## AcCuSO6 [P312]
HSE06 hybrid DFT results
remark: without LO-TO splitting
top zone-centre optical mode: 799 cm⁻¹

## SrV2O6 [C2/m]
CHGNet 0.3.0+D3(BJ) (machine-learned potential) results
remark: without LO-TO splitting
top zone-centre optical mode: 883 cm⁻¹